formula & space group & system & method & result \\
\hline
delta-Ni$_{2}$Si & - & - & r2SCAN meta-GGA & total magnetic moment per atom 0.00 μB per atom \\
Ca5Te3 & I4/mmm & compare: mixture & DFT (PBEsol) & volume calculated with the PBEsol functional 35.28 Å³ per atom; E$_{form}$ at the PBEsol level -1.155 eV/atom; highest PBEsol on-site magnetic moment 0.00 μB \\
LiNi$_{5}$Sn$_{3}$ & P6$_{3}$22 & - & r2SCAN meta-GGA & bulk elastic modulus 136 GPa \\
Rh$_{4}$GeAs$_{3}$ & Pm & - & r2SCAN meta-GGA & ρ$_{calc}$ 9.53 g/cm^3; energy relative to competing phases 7 meV/atom; cohesion energy 4.84 eV/atom; density of states at the Fermi level 0.40 per eV per atom \\
ScTiN$_{2}$ & Fd-3m & - & r2SCAN meta-GGA & total magnetic moment per atom 0.00 μB per atom \\
Ge$_{5}$TeS$_{9}$ & P-4 & neutral Ge monovacancy, in the germanium-rich limit & r2SCAN meta-GGA & energy of formation 0.95 eV \\
Pd$_{11}$S$_{2}$ & P-4m2 & - & r2SCAN meta-GGA & cell volume per atom 16.0 Å³ per atom \\
Ra$_{2}$InPaO$_{6}$ & Fm-3m & (2 1 0)-oriented surface & r2SCAN meta-GGA & surface formation energy 1.11 J m-2 \\
NaCrTiO4 & Pmmn & - & r2SCAN meta-GGA & cell volume per atom 12.0 Å³ per atom \\
Cr$_{2}$O$_{2}$(TeO$_{3}$) & P-1 & start: r²SCAN & DFT (r²SCAN) & E$_{g}$ (r2SCAN starting point of G0W0) 1.42 eV \\
KPdSn$_{3}$ & I4mm & neutral Sn monovacancy, in the tin-rich limit & r2SCAN meta-GGA & energy of formation 1.09 eV \\
Zr$_{3}$AsN$_{3}$ & P-31m & (2-1-11)-oriented surface & r2SCAN meta-GGA & electron work function 4.80 eV \\
LaWSbO$_{6}$ & Pca2$_{1}$ & - & r2SCAN meta-GGA & ρ$_{calc}$ 6.50 g/cm^3; cohesion energy 6.00 eV/atom \\
Ni3In2Sn & P-6m2 & - & r2SCAN meta-GGA & cell volume per atom 17.0 Å³ per atom \\
Sc2In2S & R-3m & - & r2SCAN meta-GGA & ΔE$_{f}$ -1.03 eV/atom \\
pyrochlore Hg$_{2}$Ta$_{2}$O$_{7}$ & - & - & HSE06 hybrid DFT & theoretical minimum vertical gap between the valence and conduction bands 2.68 eV; ρ$_{calc}$ 10.12 g/cm^3; energy relative to competing phases -16 meV/atom \\